First-principles data

amorphous SiO2 with 4.1 OH per nm², reaction O-H* + Hf(MeCp)2Me(OMe) → O-Hf(MeCp)2Me* + MeOH (Hf(MeCp)2Me(OMe) = methoxo(methyl)bis(methylcyclopentadienyl)hafnium) at a full inhibitor layer of acetic acid (bound by AcOH + OH* → C2H3O2* + H2O; 3.4 per nm²), less one molecule per cell,, 1.45 nm² cell by optB88-vdW//r2SCAN+rVV10 (remark: not checked against measurements; one patch of a glass that a learned potential made; the slab has a lower form) => transition-state energy (relative to the separated reactants) -0.47 eV, activation barrier (from the adsorbed state) 0.87 eV, shift of the transition-state energy by the inhibitor (inhibited less uninhibited surface, each at its best site) 0.70 eV, reaction energy (from the separated reactants to the adsorbed products) -0.69 eV, reaction energy (from the separated reactants to the separated products) -0.73 eV
InGaZnO4 (IGZO) [P2/m, no. 10], vacancy–Sn defect pair (V(Ga)–Sn(Ga)), chemically ordered cations, lowest-energy relaxed structure in each charge state by HSE06 hybrid DFT (remark: not checked against measurements) => lowest principal value of the elastic dipole (positive if it expands the crystal) (charge -2, Fermi level at the valence band top) 8.5 eV, middle principal value of the elastic dipole (positive if it expands the crystal) (charge -2, Fermi level at the valence band top) 14.6 eV, highest principal value of the elastic dipole (positive if it expands the crystal) (charge -2, Fermi level at the valence band top) 21.2 eV